compound; space group; case; functional; remark; result
Rh₃Si₂; P-3m1; (0001) surface plane, film 10.1 angstroms in thickness; DFT (PBEsol); -; "mean distance to the nearest neighbour 2.388 Å; distance between the film's outermost nuclei 8.070 Å; shortest distance between two atoms 2.346 Å"
FeOCl-type titanium nitride bromide; -; two-dimensional structure, 2-layer stack; PBE+D3(BJ); -; "mean distance to the nearest neighbour 2.201 Å; height between the outermost atoms 13.76 Å; mean spacing of the layers 8.272 Å"
ZnMgO₂; R3m; (11-20) surface plane, film 8.0 angstroms in thickness; DFT (LDA); -; "mean distance to the nearest neighbour 1.900 Å; distance between the film's outermost nuclei 6.397 Å; shortest distance between two atoms 1.832 Å"
orthorhombic AgCsCl₂; -; (001) surface plane, film 11.6 angstroms in thickness; DFT (PBE); -; "mean distance to the nearest neighbour 2.811 Å; distance between the film's outermost nuclei 9.225 Å; shortest distance between two atoms 2.532 Å"
AlRhCo; P3m1; (11-20) surface plane, film 5.4 angstroms in thickness; DFT (PBEsol); -; "mean distance to the nearest neighbour 2.422 Å; distance between the film's outermost nuclei 4.290 Å; shortest distance between two atoms 2.369 Å"
C54 titanium disilicide; Fddd; (001) surface plane, film 6.4 angstroms in thickness; DFT (PBE); -; "mean distance to the nearest neighbour 2.541 Å; distance between the film's outermost nuclei 4.318 Å; shortest distance between two atoms 2.518 Å"
zhangpeishanite (BaFCl); -; (100) surface plane, film 11.1 angstroms in thickness; DFT (PBE); -; "mean distance to the nearest neighbour 2.796 Å; distance between the film's outermost nuclei 9.023 Å; shortest distance between two atoms 2.536 Å"
MoSeTe; Pm; two-dimensional structure, layer number N = 1; PBE+D3(BJ); -; "mean distance to the nearest neighbour 2.590 Å; height between the outermost atoms 3.768 Å; lattice constant a 3.384 Å; lattice constant b 5.839 Å"
RuTe2; Pa-3; (001) surface, 6.5 Å film; DFT (PBE); -; "mean distance to the nearest neighbour 2.586 Å; distance between the film's outermost nuclei 4.795 Å; shortest distance between two atoms 2.574 Å"
TiO₂ (titanium dioxide); Pnma; (010) surface plane, film 5.7 angstroms in thickness; DFT (PBE); -; "mean distance to the nearest neighbour 1.819 Å; distance between the film's outermost nuclei 5.023 Å; shortest distance between two atoms 1.812 Å"
Sn₂Ni₃Sb₂; C2/m; (001) surface plane, film 10.2 angstroms in thickness; DFT (PBEsol); -; "mean distance to the nearest neighbour 2.542 Å; distance between the film's outermost nuclei 8.324 Å; shortest distance between two atoms 2.446 Å"
alpha-molybdenum disilicide; I4/mmm; (001) surface plane, film 15.7 angstroms in thickness; DFT (PBEsol); -; "mean distance to the nearest neighbour 2.556 Å; distance between the film's outermost nuclei 14.13 Å; shortest distance between two atoms 2.500 Å"
Au2CuSn3; P-3m1; (10-10) surface, 11.1 Å film; DFT (PBEsol); -; "mean distance to the nearest neighbour 2.671 Å; distance between the film's outermost nuclei 9.577 Å; shortest distance between two atoms 2.582 Å"
rock-salt lead telluride; -; (001) surface plane, film 16.1 angstroms in thickness; DFT (PBEsol); -; "mean distance to the nearest neighbour 3.109 Å; distance between the film's outermost nuclei 12.86 Å; shortest distance between two atoms 3.044 Å"
θ-tantalum nitride; -; (11-20) surface plane, film 7.3 angstroms in thickness; DFT (PBEsol); -; "mean distance to the nearest neighbour 2.134 Å; distance between the film's outermost nuclei 5.672 Å; shortest distance between two atoms 2.049 Å"
Ru₃Re; P6₃/mmc; (0001) surface plane, film 8.7 angstroms in thickness; DFT (PBE); -; "mean distance to the nearest neighbour 2.568 Å; distance between the film's outermost nuclei 6.369 Å; shortest distance between two atoms 2.556 Å"
AgCu3O2; R-3m; (0001) surface, 6.1 Å film; DFT (PBE); -; "mean distance to the nearest neighbour 1.924 Å; distance between the film's outermost nuclei 5.078 Å; shortest distance between two atoms 1.823 Å"
YCrO3; Pnma; (001) surface, 7.8 Å film; DFT (PBEsol); not the ground state; "mean distance to the nearest neighbour 1.987 Å; distance between the film's outermost nuclei 6.849 Å; shortest distance between two atoms 1.883 Å"
Sc₂O₃ (scandium oxide); P-3m1; (0001) surface plane, film 5.5 angstroms in thickness; DFT (PBEsol); -; "mean distance to the nearest neighbour 2.109 Å; distance between the film's outermost nuclei 4.051 Å; shortest distance between two atoms 2.042 Å"
NiPtSi₂; Pmn2₁; (010) surface plane, film 5.4 angstroms in thickness; DFT (PBE); -; "mean distance to the nearest neighbour 2.335 Å; distance between the film's outermost nuclei 4.371 Å; shortest distance between two atoms 2.287 Å"
FeB-type MnB; Pnma; (001) surface, 8.1 Å film; DFT (PBEsol); -; "mean distance to the nearest neighbour 1.926 Å; distance between the film's outermost nuclei 6.939 Å; shortest distance between two atoms 1.702 Å"
cubic barium chloride; Fm-3m; (110) surface plane, film 7.7 angstroms in thickness; DFT (PBE); -; "mean distance to the nearest neighbour 3.125 Å; distance between the film's outermost nuclei 5.247 Å; shortest distance between two atoms 3.066 Å"
monoclinic hafnium oxide; -; (001) surface plane, film 5.2 angstroms in thickness; DFT (PBEsol); -; "mean distance to the nearest neighbour 1.983 Å; distance between the film's outermost nuclei 4.467 Å; shortest distance between two atoms 1.973 Å"
CsBaI3; Pnma; (010) surface, 10.5 Å film; DFT (r2SCAN); -; "mean distance to the nearest neighbour 3.466 Å; distance between the film's outermost nuclei 9.001 Å; shortest distance between two atoms 3.305 Å"
WZrGe₂Si₂; Amm2; (010) surface plane, film 4.8 angstroms in thickness; DFT (PBE); -; "mean distance to the nearest neighbour 2.573 Å; distance between the film's outermost nuclei 3.132 Å; shortest distance between two atoms 2.445 Å"
Co₂Fe; -; (0001) slab, ~12 Å thick ({111} of the parent cubic lattice), outermost Co replaced by Pd; DFT (PBEsol); -; "mean distance to the nearest neighbour 2.452 Å; height between the outermost atoms 10.54 Å; distance from a replaced site to the nearest atom of the rest of the film 2.632 Å"
WC-type tantalum carbide; -; (11-20) surface plane, film 4.5 angstroms in thickness; DFT (PBEsol); -; "mean distance to the nearest neighbour 2.096 Å; distance between the film's outermost nuclei 2.769 Å; shortest distance between two atoms 2.043 Å"
BaZrO₃ (barium zirconate); I4/mcm; (100) surface plane, film 11.9 angstroms in thickness; DFT (r2SCAN); -; "mean distance to the nearest neighbour 2.161 Å; distance between the film's outermost nuclei 11.00 Å; shortest distance between two atoms 1.921 Å"
beta-NaS; P63/mmc; (11-20) surface, 4.5 Å film; DFT (r2SCAN); -; "mean distance to the nearest neighbour 2.420 Å; distance between the film's outermost nuclei 2.441 Å; shortest distance between two atoms 2.135 Å"
ZrMo2O8; P-3m1; sheet, 1 layer; PBE+D3(BJ); -; "mean distance to the nearest neighbour 1.791 Å; height between the outermost atoms 6.978 Å; lattice constant a 5.912 Å"
TiSiO₄ (titanium orthosilicate); C2/m; (100) surface plane, film 8.9 angstroms in thickness; DFT (r2SCAN); -; "mean distance to the nearest neighbour 1.783 Å; distance between the film's outermost nuclei 7.480 Å; shortest distance between two atoms 1.674 Å"
B1 yttrium nitride; -; (001) surface plane, film 12.1 angstroms in thickness; DFT (r2SCAN); -; "mean distance to the nearest neighbour 2.374 Å; distance between the film's outermost nuclei 9.673 Å; shortest distance between two atoms 2.343 Å"